[BEEF-vdW] VZrB₄ (space group Immm, orthorhombic): mean atomic volume = 9.2 Å3/atom
[r2SCAN] In₃ZnAg₄La₂ (space group Amm2, orthorhombic), [100]–[010] shear strain: +2.25%: nearest-neighbor distance averaged over all atoms = 2.789 angstrom, d_min(La–first shell) = 3.453 angstrom, largest La–ligand distance in the first coordination shell = 4.228 angstrom
[PBEsol] Ga₂InPdLa (space group I4̄m2, tetragonal): lowest optical-branch frequency at the BZ center (negative for an imaginary mode) = 64.89 cm-1
[SevenNet-0 (machine-learned potential)] ordered TaNbGe₀.₅Si₀.₅ (space group P4mm, tetragonal) (remark: doubtful: the cell is unstable against strain in DFT): Hill-averaged shear modulus GH = 38.04 GPa, E_Hill = 107.4 GPa, elastic stiffness constant C11 = 213.8 GPa, elastic stiffness constant C12 = 202.9 GPa, elastic stiffness constant C13 = 166.1 GPa, elastic stiffness constant C33 = 346.3 GPa